crystal, symmetry, system, theory, remark, result
hexagonal SnSTe, "P6_3mc, no. 186", cell parameters taken from WSTe, r2SCAN+D3(BJ), -, average distance from each atom to its closest neighbor 2.716 Å; average nearest-neighbor distance at the 6-coordinate Sn site 2.809 Å
HfTiC2, Cmmm, -, GGA-PBE, doubtful: it includes the strain energy of another functional's geometry, formation enthalpy -0.08 eV/atom
monoclinic Hf3VO8, "C2/m, no. 12", +1% axial strain in the [010] direction, GGA-PBEsol, -, longest Hf bond length in the first coordination shell 2.109 Å; strain averaged over the two transverse directions -0.343 %
BaSrF4, P4/mmm, +1% biaxial strain in the (100) plane, mBJ, -, computed direct band gap 9.569 eV
Li8PtO6, R-3, at 5 GPa, HSE06@PBE, -, computed direct band gap 4.102 eV
HfSn3S8, -, sheet, DFT-LDA, -, electron affinity χ 6.14 eV
tetragonal AlGaP2, "P-4m2, no. 115", -, GGA-PBE, -, length of lattice vector a 3.896 Å; c 5.499 Å; density 3.156 g cm⁻³; average distance from each atom to its closest neighbor 2.382 Å
trigonal YScAlN3, "P3m1, no. 156", -, HSEsol, -, computed direct band gap 2.605 eV
orthorhombic Hf2ZrTiO8, "Pmm2, no. 25", pressurized to 1.5 GPa, GGA-PBEsol, doubtful, me* 3.10 m₀
hexagonal GaBNSb, "P-6m2, no. 187", -, r2SCAN+D3(BJ), -, average DOS within approximately ±0.2 eV of the Fermi level 0.044 states/eV per atom
BaCd2Sb2, P-3m1, -, GGA-PBEsol, -, B0 42 GPa
tetragonal Sr2HfTiO6, "P4/mmm, no. 123", +3% biaxial strain parallel to (001), RPBE, -, strain energy per atom 23.68 meV per atom; mean in-plane normal stress in the tension-positive convention 8.788 GPa